Computed values

crystal	space group	system	functional	remark	computed band gap [eV]
Ir2NbZr	Pm	at the lattice parameters of ZrNbNi2	LDA	-	0.00
HfZr5N6	P2/m	-	GGA-PBEsol	-	0.00
zinc-blende CHf	-	-	LDA	-	0.22
FH3O	-	2D slab	WC	doubtful	8.14
Y2InN3	Immm	-	rev-vdW-DF2	-	1.24
cubic SrZrO3	Pm-3m	at 7.5 GPa	WC	-	3.34
AlGa2N2Sb	P3m1	-	r²SCAN+rVV10	-	0.00
AsIn2P	P-4m2	(110) biaxial strain, ε∥ = +1.6%, ε⊥ = 0	GGA-PBEsol	-	0.00